Calculated properties

Au$_{3}$Ta (No. 187) by hybrid DFT (HSE06) → density of states within about 0.2 eV of the Fermi level 0.332 states/eV per atom, mean Fermi velocity 7.192 10⁵ m/s, energy relative to the P4/mmm structure 47.81 meV/atom
Ag$_{5}$Ni (No. 65), +0.75% biaxial strain parallel to (001) by r2SCAN+SOC → density of states within about 0.2 eV of the Fermi level 0.358 states/eV per atom
Nb$_{3}$ZrC$_{2}$P$_{2}$ (No. 156) by DFT-PBEsol → density of states within about 0.2 eV of the Fermi level 0.247 states/eV per atom, shear modulus (Hill average) 147.2 GPa, Young's modulus (Hill average) 363.3 GPa, elastic constant C11 374.5 GPa, elastic constant C12 121.5 GPa, elastic constant C13 165.3 GPa
AuRu$_{2}$Y$_{3}$ (No. 123), uniaxially strained by +1.5% along [100] by DFT (r2SCAN) → density of states within about 0.2 eV of the Fermi level 0.514 states/eV per atom, energy relative to the unstrained cell 1.741 meV/atom, uniaxial stress, positive in tension 1.728 GPa
Sn$_{2}$Ca (No. 63) by hybrid DFT (HSE06) (remark: doubtful) → density of states within about 0.2 eV of the Fermi level 0.509 states/eV per atom
ErInCu4 (F-43m) by DFT (r2SCAN) → density of states within about 0.2 eV of the Fermi level 0.545 states/eV per atom, spin polarisation near the Fermi level -80.79 %, largest spin moment on one atom 2.903 μB
GaGe5 (P-6m2) by BLYP → density of states within about 0.2 eV of the Fermi level 0.459 states/eV per atom
CuPt$_{2}$Ag (No. 47) by DFT (LDA) → density of states within about 0.2 eV of the Fermi level 0.927 states/eV per atom, mean Fermi velocity 3.857 10⁵ m/s
Ga$_{6}$Ca (No. 123) by HSEsol → density of states within about 0.2 eV of the Fermi level 0.245 states/eV per atom
MoTiSi$_{2}$C$_{4}$ (No. 156), under 16 GPa by DFT (r2SCAN) → density of states within about 0.2 eV of the Fermi level 0.215 states/eV per atom
MoSTe (No. 12), in the HfSTe lattice by r2SCAN+rVV10 → density of states within about 0.2 eV of the Fermi level 0.735 states/eV per atom, spin polarisation near the Fermi level 84.47 %, largest spin moment on one atom 1.951 μB
Ru5Pt3 (P-6m2) by PBEsol+SOC → density of states within about 0.2 eV of the Fermi level 1.090 states/eV per atom
InPtF$_{6}$ (No. 12) by r2SCAN+rVV10 (remark: doubtful: the average over energy may be far from the value at the Fermi level itself, and can even change the other way) → density of states within about 0.2 eV of the Fermi level 0.626 states/eV per atom
MgPt2Si (I4/mmm) by AM05+SOC → density of states within about 0.2 eV of the Fermi level 0.693 states/eV per atom, mean Fermi velocity 3.938 10⁵ m/s
GeSi$_{7}$ (No. 146) by vdW-DF3-opt1 → density of states within about 0.2 eV of the Fermi level 0.098 states/eV per atom
TaGe (No. 63) by hybrid DFT (HSE06) → density of states within about 0.2 eV of the Fermi level 0.448 states/eV per atom